Calculated properties

rev-vdW-DF2 predicts that a neutral vacant Sc site (site 5 of 6) in Sc6InAlN8 in Cm (relative to the pure elements, supercell of 32 atoms) (remark: doubtful: it includes the strain energy of another functional's geometry) has a formation enthalpy of 9.41 eV. hybrid DFT (HSE06) gives Ti2NbSb in P4/mmm an incompressibility of 146 GPa.